Simulation summary

We ran PET-OMAD-S (machine-learned potential) on orthorhombic Mg₃MoN₃ (space group Cmcm) (ε_biax = +1.6% in the (001) plane, all other strains zero) (remark: doubtful: it relaxed to a cell whose proportions differ from the given one's by over 8%) and found that its strain energy is 2.746 meV per atom and its average in-plane normal stress (+ tensile, − compressive) is 3.979 GPa. When trigonal Fe₂Si (space group P3̄m1) (+1.6% [0001] uniaxial strain) is calculated with SevenNet-l3i5 (machine-learned potential), the strain energy is 2.641 meV per atom and the tension-positive uniaxial stress is 4.793 GPa. When ScRh4In3 (space group R-3m) (+4.5% shear strain between [1-100] and [0001]) is calculated with HSEsol, the strain energy is 7.775 meV per atom and the τ is 3.519 GPa. When Ca2In (space group Pnma) (+1% biaxial strain in the (001) plane) is calculated with PET-MAD-S 1.6 (machine-learned potential), the strain energy is 1.111 meV per atom and the average in-plane normal stress (+ tensile, − compressive) is 0.546 GPa.